DFT results

HfO$_{2}$:Ce (Pca2₁, Ce on 6.25% of cation sites), stress-free, one quasi-random Hf30Ce2O64 cell, uniform polarization reversal with oxygen crossing the cation planes, through Pbcm
functional: r²SCAN+rVV10
remark: not checked against measurements
energy barrier to polarisation reversal, ΔE$_{b}$: 163.9 meV per formula unit
energy of the polarization-reversed state with respect to the starting state, for a fixed dopant arrangement: -0.1 meV per formula unit
P$_{sp}$ (half the switching charge along c): 69.2 μC cm⁻²

polar orthorhombic HfO$_{2}$ (No. 29) with Sr on 6.25% of cation sites, filling adjacent cation planes perpendicular to the b axis one after another, and compensating vacancies on 3.12% of O sites, stress-free, Hf30Sr2O62 cell, uniform polarization reversal with oxygen crossing the cation planes, through Pbcm
functional: HSE06 on r²SCAN+rVV10 geometries
remark: not checked against measurements
energy barrier to polarisation reversal, ΔE$_{b}$: 226.3 meV per formula unit

polar orthorhombic (Pca21) Hf0.5Zr0.5O2 with Ga on 6.25% of the cation sites and Ta on 6.25% of the cation sites, stress-free, one quasi-random Hf14Zr14Ga2Ta2O64 cell, uniform polarization reversal with oxygen crossing the cation planes, through Pbcm
functional: LDA
remark: not checked against measurements
energy barrier to polarisation reversal, ΔE$_{b}$: 138.6 meV per formula unit
energy of the polarization-reversed state with respect to the starting state, for a fixed dopant arrangement: 2.8 meV per formula unit
P$_{sp}$ (half the switching charge along c): 71.1 μC cm⁻²

polar orthorhombic (Pca21) HfO2 with Ce on 9.38% of the cation sites, stress-free, one quasi-random Hf29Ce3O64 cell, lowest unconstrained path found for polarization reversal in 32 formula units
functional: LDA
remark: not checked against measurements
energy barrier to polarisation reversal, ΔE$_{b}$: 56.1 meV per formula unit

wz-Al$_{0.67}$Sc$_{0.33}$N with a cation-site La concentration of 16.7%, (0001) film at +1% biaxial strain, one quasi-random Al24Sc16La8N48 cell, lowest unconstrained path found for polarization reversal in 48 formula units
functional: LDA
remark: not checked against measurements
energy barrier to polarisation reversal, ΔE$_{b}$: 29.9 meV per formula unit

wurtzite Al0.75Sc0.25N with Y on 12.5% of the cation sites, stress-free, one quasi-random Al30Sc12Y6N48 cell, uniform polarization reversal through the layered hexagonal structure
functional: PBEsol
remark: not checked against measurements
energy barrier to polarisation reversal, ΔE$_{b}$: 80.1 meV per formula unit
energy of the polarization-reversed state with respect to the starting state, for a fixed dopant arrangement: 8.0 meV per formula unit

polar orthorhombic (Pca21) HfO2 with Ti on 3.12% of the cation sites, stress-free, one quasi-random Hf31TiO64 cell, uniform polarization reversal through the tetragonal structure
functional: HSE06 on r²SCAN+rVV10 geometries
remark: not checked against measurements
energy barrier to polarisation reversal, ΔE$_{b}$: 70.5 meV per formula unit

scandium-doped ZrO$_{2}$ in the polar Pca2_1 phase, Sc on 6.25% of cation sites with compensating V_O on 1.56% of O sites, (001) film at +3% biaxial strain, one quasi-random Zr30Sc2O63 cell, lowest unconstrained path found for polarization reversal in 32 formula units
functional: PBEsol
remark: not checked against measurements; the path passes a structure below both polar states; its saddle is one of uniform reversal
energy barrier to polarisation reversal, ΔE$_{b}$: 5.2 meV per formula unit

wz-GaN with a cation-site Lu concentration of 8.33%, (0001) film at +3% biaxial strain, one quasi-random Ga44Lu4N48 cell, lowest unconstrained path found for polarization reversal in 48 formula units
functional: LDA
remark: not checked against measurements
energy barrier to polarisation reversal, ΔE$_{b}$: 91.8 meV per formula unit

ZrO$_{2}$:Ti (Pca2₁, Ti on 6.25% of cation sites), (001) film at -3% biaxial strain, one quasi-random Zr30Ti2O64 cell, lowest unconstrained path found for polarization reversal in 32 formula units
functional: r2SCAN
remark: not checked against measurements; the path passes a structure below both polar states
energy barrier to polarisation reversal, ΔE$_{b}$: 23.5 meV per formula unit

Hf$_{0.5}$Zr$_{0.5}$O$_{2}$:Ti (Pca2₁, Ti on 6.25% of cation sites), (001) film at +2% biaxial strain, one quasi-random Hf15Zr15Ti2O64 cell, uniform polarization reversal with the polar and spacer layers swapping roles
functional: r2SCAN
remark: not checked against measurements
energy barrier to polarisation reversal, ΔE$_{b}$: 2.7 meV per formula unit
energy of the polarization-reversed state with respect to the starting state, for a fixed dopant arrangement: -0.3 meV per formula unit
P$_{sp}$ (half the switching charge along c): 38.7 μC cm⁻²

o-ZrO$_{2}$:Ge (Pca2₁, 12.5% of cations) with the dopants filling successive neighbouring cation planes stacked along [100], stress-free, Zr28Ge4O64 cell, uniform polarization reversal with the polar and spacer layers swapping roles
functional: r2SCAN
remark: not checked against measurements
energy barrier to polarisation reversal, ΔE$_{b}$: 25.3 meV per formula unit
energy of the polarization-reversed state with respect to the starting state, for a fixed dopant arrangement: 1.1 meV per formula unit
P$_{sp}$ (half the switching charge along c): 35.0 μC cm⁻²

La,Ta-codoped polar orthorhombic HfO$_{2}$ (Pca2₁) with 6.25% La and 6.25% Ta on the cation sites, stress-free, one quasi-random Hf28La2Ta2O64 cell, uniform polarization reversal through the tetragonal structure
functional: r²SCAN+rVV10
remark: not checked against measurements
energy barrier to polarisation reversal, ΔE$_{b}$: 59.2 meV per formula unit
energy of the polarization-reversed state with respect to the starting state, for a fixed dopant arrangement: -6.0 meV per formula unit
P$_{sp}$ (half the switching charge along c): 52.1 μC cm⁻²

polar orthorhombic (Pca21) HfO$_{2}$, (011) film at -1% biaxial strain, uniform polarization reversal with oxygen crossing the cation planes, through Pbcm
functional: HSE06 on r²SCAN+rVV10 geometries
remark: not checked against measurements
energy barrier to polarisation reversal, ΔE$_{b}$: 197.8 meV per formula unit

La,Ta-codoped polar orthorhombic Hf$_{0.5}$Zr$_{0.5}$O$_{2}$ (Pca2₁) with 12.5% La and 12.5% Ta on the cation sites, stress-free, one quasi-random Hf12Zr12La4Ta4O64 cell, uniform polarization reversal with the polar and spacer layers swapping roles
functional: PBEsol
remark: not checked against measurements; the polar phase is strongly distorted; the saddle didn't fully converge
energy barrier to polarisation reversal, ΔE$_{b}$: 17.0 meV per formula unit

Pca2_1 HfO$_{2}$:(Al,Ge) with 12.5% Al and 6.25% Ge on the cation sublattice and 3.12% charge-compensating V_O on the O sublattice, stress-free, one quasi-random Hf26Al4Ge2O62 cell, uniform polarization reversal through the tetragonal structure
functional: HSE06 on r²SCAN+rVV10 geometries
remark: not checked against measurements; the polar phase is strongly distorted; the tetragonal structure is distorted
energy barrier to polarisation reversal, ΔE$_{b}$: 36.0 meV per formula unit

wurtzite Al0.75Sc0.25N with Y on 8.33% of the cation sites, (0001) film at -2% biaxial strain, one quasi-random Al32Sc12Y4N48 cell, lowest unconstrained path found for polarization reversal in 48 formula units
functional: LDA
remark: not checked against measurements
energy barrier to polarisation reversal, ΔE$_{b}$: 71.3 meV per formula unit

wz-GaN with a cation-site Sc concentration of 16.7%, (0001) film at +1% biaxial strain, one quasi-random Ga40Sc8N48 cell, lowest unconstrained path found for polarization reversal in 48 formula units
functional: HSE06 on r²SCAN+rVV10 geometries
remark: not checked against measurements
energy barrier to polarisation reversal, ΔE$_{b}$: 92.2 meV per formula unit

calcium-doped Hf$_{0.5}$Zr$_{0.5}$O$_{2}$ in the polar Pca2_1 phase, Ca on 3.12% of cation sites with compensating V_O on 1.56% of O sites, (001) film at +1% biaxial strain, one quasi-random Zr16Hf15CaO63 cell, uniform polarization reversal with the polar and spacer layers swapping roles
functional: LDA
remark: not checked against measurements
energy barrier to polarisation reversal, ΔE$_{b}$: 36.9 meV per formula unit
energy of the polarization-reversed state with respect to the starting state, for a fixed dopant arrangement: 16.0 meV per formula unit
P$_{sp}$ (half the switching charge along c): 49.6 μC cm⁻²

Zn-doped wurtzite GaN with 6.25% cation substitution and compensating N vacancies on 2.08% of N sites, stress-free, one quasi-random Ga45Zn3N47 cell, uniform polarization reversal through the layered hexagonal structure
functional: LDA
remark: not checked against measurements
energy barrier to polarisation reversal, ΔE$_{b}$: 438.1 meV per formula unit
energy of the polarization-reversed state with respect to the starting state, for a fixed dopant arrangement: 11.2 meV per formula unit

wurtzite GaN with Sc on 50% of the cation sites, with the dopants filling adjacent basal planes in turn, stress-free, Ga24Sc24N48 cell, lowest unconstrained path found for polarization reversal in 48 formula units
functional: r2SCAN
remark: not checked against measurements
energy barrier to polarisation reversal, ΔE$_{b}$: 72.2 meV per formula unit

wurtzite GaN alloyed with Ca and Si at 8.33% and 8.33% of the cation sites, respectively, stress-free, one quasi-random Ga40Ca4Si4N48 cell, lowest unconstrained path found for polarization reversal in 48 formula units
functional: PBEsol
remark: not checked against measurements
energy barrier to polarisation reversal, ΔE$_{b}$: 90.1 meV per formula unit

Pca2_1 Hf$_{0.5}$Zr$_{0.5}$O$_{2}$:(Gd,Si) with 12.5% Gd and 6.25% Si on the cation sublattice and 3.12% charge-compensating V_O on the O sublattice, stress-free, one quasi-random Hf13Zr13Gd4Si2O62 cell, uniform polarization reversal with oxygen crossing the cation planes, through Pbcm
functional: r2SCAN
remark: not checked against measurements; a more distorted form of the stress-free polar phase is lower
energy barrier to polarisation reversal, ΔE$_{b}$: 178.1 meV per formula unit
energy of the polarization-reversed state with respect to the starting state, for a fixed dopant arrangement: 27.2 meV per formula unit
P$_{sp}$ (half the switching charge along c): 72.7 μC cm⁻²

HfO$_{2}$:(V,N) in the polar Pca2₁ phase, 3.12% cation-site V and 1.56% anion-site N, stress-free, one quasi-random Hf31VO63N cell, uniform polarization reversal with the polar and spacer layers swapping roles
functional: LDA
remark: not checked against measurements
energy barrier to polarisation reversal, ΔE$_{b}$: 118.8 meV per formula unit
energy of the polarization-reversed state with respect to the starting state, for a fixed dopant arrangement: 10.1 meV per formula unit
P$_{sp}$ (half the switching charge along c): 55.8 μC cm⁻²

wz-GaN with a cation-site Nd concentration of 16.7%, stress-free, one quasi-random Ga40Nd8N48 cell, uniform polarization reversal through the layered hexagonal structure
functional: r²SCAN+rVV10
remark: not checked against measurements
energy barrier to polarisation reversal, ΔE$_{b}$: 397.0 meV per formula unit
energy of the polarization-reversed state with respect to the starting state, for a fixed dopant arrangement: 7.5 meV per formula unit
P$_{sp}$ (half the switching charge along c): 120.4 μC cm⁻²

magnesium-doped Hf$_{0.5}$Zr$_{0.5}$O$_{2}$ in the polar Pca2_1 phase, Mg on 3.12% of cation sites with compensating V_O on 1.56% of O sites, (111) film at +3% biaxial strain, one quasi-random Zr16Hf15MgO63 cell, uniform polarization reversal with oxygen crossing the cation planes, through Pbcm
functional: r2SCAN
remark: not checked against measurements
energy barrier to polarisation reversal, ΔE$_{b}$: 171.4 meV per formula unit
energy of the polarization-reversed state with respect to the starting state, for a fixed dopant arrangement: -5.6 meV per formula unit
P$_{sp}$ (half the switching charge along c): 76.2 μC cm⁻²

wurtzite GaN with In on 33.3% of the cation sites, (0001) film at +3% biaxial strain, one quasi-random Ga32In16N48 cell, uniform polarization reversal through the layered hexagonal structure
functional: r²SCAN+rVV10
remark: not checked against measurements
energy barrier to polarisation reversal, ΔE$_{b}$: 379.2 meV per formula unit
energy of the polarization-reversed state with respect to the starting state, for a fixed dopant arrangement: 0.2 meV per formula unit
P$_{sp}$ (half the switching charge along c): 112.5 μC cm⁻²

wz-Al$_{0.75}$Sc$_{0.25}$N with a cation-site Ga concentration of 8.33%, (0001) film at -2% biaxial strain, one quasi-random Al32Sc12Ga4N48 cell, lowest unconstrained path found for polarization reversal in 48 formula units
functional: PBEsol
remark: not checked against measurements
energy barrier to polarisation reversal, ΔE$_{b}$: 84.3 meV per formula unit

polar orthorhombic (Pca21) Hf0.5Zr0.5O2 with Y on 6.25% of the cation sites and compensating vacancies on 1.56% of the O sites, (111) film at +3% biaxial strain, one quasi-random Hf15Zr15Y2O63 cell, uniform polarization reversal through the tetragonal structure
functional: r²SCAN+rVV10
remark: not checked against measurements; the tetragonal structure is distorted
energy barrier to polarisation reversal, ΔE$_{b}$: 14.2 meV per formula unit
energy of the polarization-reversed state with respect to the starting state, for a fixed dopant arrangement: 7.7 meV per formula unit
P$_{sp}$ (half the switching charge along c): 37.8 μC cm⁻²
out-of-plane component of the spontaneous polarization (P$_{s}$): 21.2 μC cm⁻²

wz-GaN with a cation-site Y concentration of 8.33%, (0001) film at +2% biaxial strain, one quasi-random Ga44Y4N48 cell, uniform polarization reversal through the layered hexagonal structure
functional: HSE06 on r²SCAN+rVV10 geometries
remark: not checked against measurements
energy barrier to polarisation reversal, ΔE$_{b}$: 421.5 meV per formula unit

wurtzite AlN with Sc on 20.8% of the cation sites, stress-free, one quasi-random Al38Sc10N48 cell, uniform polarization reversal through the layered hexagonal structure
functional: PBEsol
remark: not checked against measurements
energy barrier to polarisation reversal, ΔE$_{b}$: 105.4 meV per formula unit
energy of the polarization-reversed state with respect to the starting state, for a fixed dopant arrangement: 1.8 meV per formula unit

wurtzite AlN alloyed with Ca and Si at 8.33% and 8.33% of the cation sites, respectively, stress-free, one quasi-random Al40Ca4Si4N48 cell, lowest unconstrained path found for polarization reversal in 48 formula units
functional: LDA
remark: not checked against measurements
energy barrier to polarisation reversal, ΔE$_{b}$: 79.0 meV per formula unit